A cadmium-on-silver substitution (CdAg) in Ag2 Pt3 (space group C2/m, No. 12) (12.5% Cd substitution) was studied in DFT-PBEsol, where its density of states within about 0.4 eV of the Fermi level equals 0.824 states/eV per atom. A nitrogen-on-carbon substitution (NC) (next to 3 Nb and 1 Si) in C2 Nb1 Si1 (space group P3m1, No. 156) (25% N substitution) was studied in WC, where its density of states within about 0.4 eV of the Fermi level equals 0.389 states/eV per atom. Within DFT-PBEsol, ordered Sn0.5Ge0.5 (space group F-43m, No. 216) is found to have a lattice constant a of 6.121 Å. Within DFT-r2SCAN, a silver-on-lithium substitution (AgLi) (site 1 of 2) in Al1 Cu1 Li6 (space group P-6m2, No. 187) (16.7% Ag substitution) is found to have a density of states within about 0.4 eV of the Fermi level of 0.319 states/eV per atom. Within DFT-r2SCAN, Hg2 Mg1 Te3 (space group I-4m2, No. 119) is found to have a calculated smallest direct gap of 0.478 eV. Within rSCAN, ordered Cd0.5Zn0.5Se(11-20) (space group R3m, No. 160) (8.4 Å thin film) is found to have an electron affinity of 4.16 eV. Within DFT-PBEsol, Ge3 Hf2 N8 Si1 (space group R-3m, No. 166) is found to have a density of 7.887 g/cm³, a mean distance to the nearest neighbour of 1.975 Å, a lattice constant a of 5.996 Å, a lattice constant c of 14.50 Å, a mean distance from Ge to its 4 nearest neighbours of 2.018 Å and a mean distance from Hf to its 4 nearest neighbours of 2.029 Å. Within DFT-PBE, Sb substituting for Mo (site 2 of 4) in Mo4Se5S3 (space group Cm) (1 in 8) is found to have a net spin moment of the cell of 1 μB and a largest spin moment on one atom of 0.349 μB. An ultrathin sheet of Mo1 S2 Te2 W1 (space group Cm, No. 8) (2-layer-thick film) was studied in DFT (LDA), where its calculated smallest direct gap equals 1.039 eV. A neutral P-on-Sb antisite (next to 4 Al) in Al3InP2Sb2 (space group P1) (32-atom cell) was studied in DFT-PBE, where its calculated widest gap near the Fermi level equals 0.889 eV and its calculated gap between filled and empty levels equals 0.889 eV. Within PET-MAD-S 1.6 (machine-learned potential), tetragonal KHF2 is found to have a formation energy of -2.44 eV/atom. In the lab, it shows a formation enthalpy of -920.1 kJ/mol (tetragonal, 298 K). GaAlAsSb (space group R3m) was studied in DFT-PBE, where its lattice constant a equals 4.223 Å and its lattice constant c equals 20.76 Å.